Relaxed structures from a DFT study of an ordered alloy with S on 1 of 8 N sites in TiN (Fm-3m); neutral Ti8N7S cell of symmetry Fm-3m, in tension along [100]

They can include metastable forms, forms that only their symmetry keeps from distorting, and reference structures, such as a clean host or a free molecule. Many lattices were held, and may come from another functional.

The crystal with its guest (Ti8N7S), relaxed in r2SCAN with the lattice free:
{"group": "Fm-3m", "cell": {"a": 8.673}, "sites": [["N", "4b", 0, 0, 0.5], ["N", "24d", 0, 0.25, 0.25], ["S", "4a", 0, 0, 0], ["Ti", "8c", 0.25, 0.25, 0.25], ["Ti", "24e", 0, 0, 0.271]]}

The crystal with its guest (Ti8N7S), relaxed in r2SCAN with its tensile strain held at 1% and its other strains free:
{"group": "I4/mmm", "cell": {"a": 6.123, "c": 8.76}, "sites": [["N", "2b", 0, 0, 0.5], ["N", "4c", 0, 0.5, 0], ["N", "8f", 0.25, 0.25, 0.25], ["S", "2a", 0, 0, 0], ["Ti", "4d", 0, 0.5, 0.25], ["Ti", "4e", 0, 0, 0.2713], ["Ti", "8h", 0.229, 0.229, 0.5]]}

The crystal with its guest (Ti8N7S), relaxed in r2SCAN with its tensile strain held at 2.5% and its other strains free:
{"group": "I4/mmm", "cell": {"a": 6.108, "c": 8.89}, "sites": [["N", "2b", 0, 0, 0.5], ["N", "4c", 0, 0.5, 0], ["N", "8f", 0.25, 0.25, 0.25], ["S", "2a", 0, 0, 0], ["Ti", "4d", 0, 0.5, 0.25], ["Ti", "4e", 0, 0, 0.2719], ["Ti", "8h", 0.229, 0.229, 0.5]]}

The crystal with its guest (Ti8N7S), relaxed in r2SCAN with its tensile strain held at 5% and its other strains free:
{"group": "I4/mmm", "cell": {"a": 6.087, "c": 9.107}, "sites": [["N", "2b", 0, 0, 0.5], ["N", "4c", 0, 0.5, 0], ["N", "8f", 0.25, 0.25, 0.25], ["S", "2a", 0, 0, 0], ["Ti", "4d", 0, 0.5, 0.25], ["Ti", "4e", 0, 0, 0.2728], ["Ti", "8h", 0.229, 0.229, 0.5]]}

The crystal with its guest (Ti8N7S), relaxed in r2SCAN with its tensile strain held at 7.5% and its other strains free:
{"group": "I4/mmm", "cell": {"a": 6.066, "c": 9.324}, "sites": [["N", "2b", 0, 0, 0.5], ["N", "4c", 0, 0.5, 0], ["N", "8f", 0.25, 0.25, 0.25], ["S", "2a", 0, 0, 0], ["Ti", "4d", 0, 0.5, 0.25], ["Ti", "4e", 0, 0, 0.2736], ["Ti", "8h", 0.229, 0.229, 0.5]]}

The crystal with its guest (Ti8N7S), relaxed in r2SCAN with its tensile strain held at 10% and its other strains free:
{"group": "I4/mmm", "cell": {"a": 6.043, "c": 9.541}, "sites": [["N", "2b", 0, 0, 0.5], ["N", "4c", 0, 0.5, 0], ["N", "8f", 0.25, 0.25, 0.25], ["S", "2a", 0, 0, 0], ["Ti", "4d", 0, 0.5, 0.25], ["Ti", "4e", 0, 0, 0.2742], ["Ti", "8h", 0.2289, 0.2289, 0.5]]}

The crystal with its guest (Ti8N7S), relaxed in r2SCAN with its tensile strain held at 12.5% and its other strains free:
{"group": "I4/mmm", "cell": {"a": 6.02, "c": 9.757}, "sites": [["N", "2b", 0, 0, 0.5], ["N", "4c", 0, 0.5, 0], ["N", "8f", 0.25, 0.25, 0.25], ["S", "2a", 0, 0, 0], ["Ti", "4d", 0, 0.5, 0.25], ["Ti", "4e", 0, 0, 0.2745], ["Ti", "8h", 0.2287, 0.2287, 0.5]]}

The crystal with its guest (Ti8N7S), relaxed in r2SCAN with its tensile strain held at 17.5% and its other strains free:
{"group": "I4/mmm", "cell": {"a": 5.981, "c": 10.191}, "sites": [["N", "2b", 0, 0, 0.5], ["N", "4c", 0, 0.5, 0], ["N", "8f", 0.25, 0.25, 0.25], ["S", "2a", 0, 0, 0], ["Ti", "4d", 0, 0.5, 0.25], ["Ti", "4e", 0, 0, 0.2766], ["Ti", "8h", 0.229, 0.229, 0.5]]}

The crystal with its guest (Ti8N7S), relaxed in r2SCAN with its tensile strain held at 20% and its other strains free:
{"group": "I4/mmm", "cell": {"a": 5.964, "c": 10.408}, "sites": [["N", "2b", 0, 0, 0.5], ["N", "4c", 0, 0.5, 0], ["N", "8f", 0.25, 0.25, 0.25], ["S", "2a", 0, 0, 0], ["Ti", "4d", 0, 0.5, 0.25], ["Ti", "4e", 0, 0, 0.2786], ["Ti", "8h", 0.2293, 0.2293, 0.5]]}

The crystal with its guest (Ti8N7S), relaxed in r2SCAN with its tensile strain held at 15% and its other strains free:
{"group": "I4/mmm", "cell": {"a": 5.999, "c": 9.974}, "sites": [["N", "2b", 0, 0, 0.5], ["N", "4c", 0, 0.5, 0], ["N", "8f", 0.25, 0.25, 0.25], ["S", "2a", 0, 0, 0], ["Ti", "4d", 0, 0.5, 0.25], ["Ti", "4e", 0, 0, 0.2755], ["Ti", "8h", 0.2288, 0.2288, 0.5]]}

The crystal with its guest (Ti8N7S), relaxed in PBEsol with the lattice free:
{"group": "Fm-3m", "cell": {"a": 8.611}, "sites": [["N", "4a", 0, 0, 0], ["N", "24d", 0, 0.25, 0.25], ["S", "4b", 0, 0, 0.5], ["Ti", "8c", 0.25, 0.25, 0.25], ["Ti", "24e", 0, 0, 0.2294]]}

The crystal with its guest (Ti8N7S), relaxed in PBEsol with its tensile strain held at 1% and its other strains free:
{"group": "I4/mmm", "cell": {"a": 6.08, "c": 8.697}, "sites": [["N", "2b", 0, 0, 0.5], ["N", "4c", 0, 0.5, 0], ["N", "8f", 0.25, 0.25, 0.25], ["S", "2a", 0, 0, 0], ["Ti", "4d", 0, 0.5, 0.25], ["Ti", "4e", 0, 0, 0.271], ["Ti", "8h", 0.2294, 0.2294, 0.5]]}

The crystal with its guest (Ti8N7S), relaxed in PBEsol with its tensile strain held at 2.5% and its other strains free:
{"group": "I4/mmm", "cell": {"a": 6.067, "c": 8.826}, "sites": [["N", "2b", 0, 0, 0.5], ["N", "4c", 0, 0.5, 0], ["N", "8f", 0.25, 0.25, 0.25], ["S", "2a", 0, 0, 0], ["Ti", "4d", 0, 0.5, 0.25], ["Ti", "4e", 0, 0, 0.2715], ["Ti", "8h", 0.2294, 0.2294, 0.5]]}

The crystal with its guest (Ti8N7S), relaxed in PBEsol with its tensile strain held at 5% and its other strains free:
{"group": "I4/mmm", "cell": {"a": 6.047, "c": 9.041}, "sites": [["N", "2b", 0, 0, 0.5], ["N", "4c", 0, 0.5, 0], ["N", "8f", 0.25, 0.25, 0.25], ["S", "2a", 0, 0, 0], ["Ti", "4d", 0, 0.5, 0.25], ["Ti", "4e", 0, 0, 0.2724], ["Ti", "8h", 0.2295, 0.2295, 0.5]]}

The crystal with its guest (Ti8N7S), relaxed in PBEsol with its tensile strain held at 7.5% and its other strains free:
{"group": "I4/mmm", "cell": {"a": 6.028, "c": 9.257}, "sites": [["N", "2b", 0, 0, 0.5], ["N", "4c", 0, 0.5, 0], ["N", "8f", 0.25, 0.25, 0.25], ["S", "2a", 0, 0, 0], ["Ti", "4d", 0, 0.5, 0.25], ["Ti", "4e", 0, 0, 0.2733], ["Ti", "8h", 0.2295, 0.2295, 0.5]]}

The crystal with its guest (Ti8N7S), relaxed in PBEsol with its tensile strain held at 10% and its other strains free:
{"group": "I4/mmm", "cell": {"a": 6.005, "c": 9.472}, "sites": [["N", "2b", 0, 0, 0.5], ["N", "4c", 0, 0.5, 0], ["N", "8f", 0.25, 0.25, 0.25], ["S", "2a", 0, 0, 0], ["Ti", "4d", 0, 0.5, 0.25], ["Ti", "4e", 0, 0, 0.274], ["Ti", "8h", 0.2295, 0.2295, 0.5]]}

The crystal with its guest (Ti8N7S), relaxed in PBEsol with its tensile strain held at 12.5% and its other strains free:
{"group": "I4/mmm", "cell": {"a": 5.981, "c": 9.687}, "sites": [["N", "2b", 0, 0, 0.5], ["N", "4c", 0, 0.5, 0], ["N", "8f", 0.25, 0.25, 0.25], ["S", "2a", 0, 0, 0], ["Ti", "4d", 0, 0.5, 0.25], ["Ti", "4e", 0, 0, 0.2742], ["Ti", "8h", 0.2293, 0.2293, 0.5]]}

The crystal with its guest (Ti8N7S), relaxed in PBEsol with its tensile strain held at 17.5% and its other strains free:
{"group": "I4/mmm", "cell": {"a": 5.945, "c": 10.118}, "sites": [["N", "2b", 0, 0, 0.5], ["N", "4c", 0, 0.5, 0], ["N", "8f", 0.25, 0.25, 0.25], ["S", "2a", 0, 0, 0], ["Ti", "4d", 0, 0.5, 0.25], ["Ti", "4e", 0, 0, 0.2769], ["Ti", "8h", 0.2296, 0.2296, 0.5]]}

The crystal with its guest (Ti8N7S), relaxed in PBEsol with its tensile strain held at 20% and its other strains free:
{"group": "I4/mmm", "cell": {"a": 5.929, "c": 10.333}, "sites": [["N", "2b", 0, 0, 0.5], ["N", "4c", 0, 0.5, 0], ["N", "8f", 0.25, 0.25, 0.25], ["S", "2a", 0, 0, 0], ["Ti", "4d", 0, 0.5, 0.25], ["Ti", "4e", 0, 0, 0.2788], ["Ti", "8h", 0.2299, 0.2299, 0.5]]}

The crystal with its guest (Ti8N7S), relaxed in PBEsol with its tensile strain held at 15% and its other strains free:
{"group": "I4/mmm", "cell": {"a": 5.963, "c": 9.902}, "sites": [["N", "2b", 0, 0, 0.5], ["N", "4c", 0, 0.5, 0], ["N", "8f", 0.25, 0.25, 0.25], ["S", "2a", 0, 0, 0], ["Ti", "4d", 0, 0.5, 0.25], ["Ti", "4e", 0, 0, 0.2755], ["Ti", "8h", 0.2295, 0.2295, 0.5]]}

The crystal with its guest (Ti8N7S), relaxed in RPBE with the lattice free:
{"group": "Fm-3m", "cell": {"a": 8.759}, "sites": [["N", "4a", 0, 0, 0], ["N", "24d", 0, 0.25, 0.25], ["S", "4b", 0, 0, 0.5], ["Ti", "8c", 0.25, 0.25, 0.25], ["Ti", "24e", 0, 0, 0.2289]]}

The crystal with its guest (Ti8N7S), relaxed in RPBE with its tensile strain held at 1% and its other strains free:
{"group": "I4/mmm", "cell": {"a": 6.183, "c": 8.847}, "sites": [["N", "2b", 0, 0, 0.5], ["N", "4c", 0, 0.5, 0], ["N", "8f", 0.25, 0.25, 0.25], ["S", "2a", 0, 0, 0], ["Ti", "4d", 0, 0.5, 0.25], ["Ti", "4e", 0, 0, 0.2714], ["Ti", "8h", 0.229, 0.229, 0.5]]}

The crystal with its guest (Ti8N7S), relaxed in RPBE with its tensile strain held at 2.5% and its other strains free:
{"group": "I4/mmm", "cell": {"a": 6.168, "c": 8.978}, "sites": [["N", "2b", 0, 0, 0.5], ["N", "4c", 0, 0.5, 0], ["N", "8f", 0.25, 0.25, 0.25], ["S", "2a", 0, 0, 0], ["Ti", "4d", 0, 0.5, 0.25], ["Ti", "4e", 0, 0, 0.2719], ["Ti", "8h", 0.229, 0.229, 0.5]]}

The crystal with its guest (Ti8N7S), relaxed in RPBE with its tensile strain held at 5% and its other strains free:
{"group": "I4/mmm", "cell": {"a": 6.146, "c": 9.197}, "sites": [["N", "2b", 0, 0, 0.5], ["N", "4c", 0, 0.5, 0], ["N", "8f", 0.25, 0.25, 0.25], ["S", "2a", 0, 0, 0], ["Ti", "4d", 0, 0.5, 0.25], ["Ti", "4e", 0, 0, 0.2727], ["Ti", "8h", 0.229, 0.229, 0.5]]}

The crystal with its guest (Ti8N7S), relaxed in RPBE with its tensile strain held at 7.5% and its other strains free:
{"group": "I4/mmm", "cell": {"a": 6.124, "c": 9.416}, "sites": [["N", "2b", 0, 0, 0.5], ["N", "4c", 0, 0.5, 0], ["N", "8f", 0.25, 0.25, 0.25], ["S", "2a", 0, 0, 0], ["Ti", "4d", 0, 0.5, 0.25], ["Ti", "4e", 0, 0, 0.2736], ["Ti", "8h", 0.229, 0.229, 0.5]]}

The crystal with its guest (Ti8N7S), relaxed in RPBE with its tensile strain held at 10% and its other strains free:
{"group": "I4/mmm", "cell": {"a": 6.1, "c": 9.635}, "sites": [["N", "2b", 0, 0, 0.5], ["N", "4c", 0, 0.5, 0], ["N", "8f", 0.25, 0.25, 0.25], ["S", "2a", 0, 0, 0], ["Ti", "4d", 0, 0.5, 0.25], ["Ti", "4e", 0, 0, 0.2741], ["Ti", "8h", 0.2289, 0.2289, 0.5]]}

The crystal with its guest (Ti8N7S), relaxed in RPBE with its tensile strain held at 12.5% and its other strains free:
{"group": "I4/mmm", "cell": {"a": 6.076, "c": 9.854}, "sites": [["N", "2b", 0, 0, 0.5], ["N", "4c", 0, 0.5, 0], ["N", "8f", 0.25, 0.25, 0.25], ["S", "2a", 0, 0, 0], ["Ti", "4d", 0, 0.5, 0.25], ["Ti", "4e", 0, 0, 0.2745], ["Ti", "8h", 0.2288, 0.2288, 0.5]]}

The crystal with its guest (Ti8N7S), relaxed in RPBE with its tensile strain held at 17.5% and its other strains free:
{"group": "I4/mmm", "cell": {"a": 6.037, "c": 10.292}, "sites": [["N", "2b", 0, 0, 0.5], ["N", "4c", 0, 0.5, 0], ["N", "8f", 0.25, 0.25, 0.25], ["S", "2a", 0, 0, 0], ["Ti", "4d", 0, 0.5, 0.25], ["Ti", "4e", 0, 0, 0.2767], ["Ti", "8h", 0.2291, 0.2291, 0.5]]}

The crystal with its guest (Ti8N7S), relaxed in RPBE with its tensile strain held at 20% and its other strains free:
{"group": "I4/mmm", "cell": {"a": 6.019, "c": 10.511}, "sites": [["N", "2b", 0, 0, 0.5], ["N", "4c", 0, 0.5, 0], ["N", "8f", 0.25, 0.25, 0.25], ["S", "2a", 0, 0, 0], ["Ti", "4d", 0, 0.5, 0.25], ["Ti", "4e", 0, 0, 0.2785], ["Ti", "8h", 0.2294, 0.2294, 0.5]]}

The crystal with its guest (Ti8N7S), relaxed in RPBE with its tensile strain held at 15% and its other strains free:
{"group": "I4/mmm", "cell": {"a": 6.055, "c": 10.073}, "sites": [["N", "2b", 0, 0, 0.5], ["N", "4c", 0, 0.5, 0], ["N", "8f", 0.25, 0.25, 0.25], ["S", "2a", 0, 0, 0], ["Ti", "4d", 0, 0.5, 0.25], ["Ti", "4e", 0, 0, 0.2754], ["Ti", "8h", 0.2289, 0.2289, 0.5]]}
